DFT results

| Compound | Case | Theory | Remark | ΔE_f at the gate-electrode Fermi level, Cl2 and O2 molecules as references [eV] |
|---|---|---|---|---|
| Cl_O substitution in the TiN(001)/amorphous HfO2/TiN(001) sandwich | 2.4 Å from the electrode's outer plane at interface 1, at a site bonded to 2 Hf + 1 Ti, 8.6×10¹³ per cm² | GGA-PBEsol | one site in one model; includes a wider rearrangement of the stack; not checked against measurements | 4.07 |